Computed values

1. F-terminated monoclinic HfO2(001) (7.6 bridging F/nm²), surface Hf atom (bonded to 3 O and 2 F, and to F of the adsorbate; 1.2 Å below the adsorbate-free surface's top heavy atom) beside reacted NF3 (split into NO (with O from the slab, with no bond to the surface) and 3 × F (on Hf)), coverage 0.95 per nm²: HSE06 ΔSCF on r2SCAN+rVV10 geometries (remark: its lab check passed, but had no case like this; one of several forms of this termination; the surface is metastable, as it has a lower form; other products may be lower; less sure for a transition metal in a compound) core-level Hf 4f7/2 binding-energy shift (relative to the substrate's own line) 1.07 eV